Calculated properties

Task: estimate the HSE result for orthorhombic Pb3ZrTi2O9 in Cmm2.
Answer: computed smallest valence-to-conduction band gap at the same k-point 4.190 eV

Task: estimate the HSE06@PBE result for rhombohedral CdZn2S3 in R3 (+1% biaxial strain parallel to (0001)).
Answer: computed smallest valence-to-conduction band gap at the same k-point 2.593 eV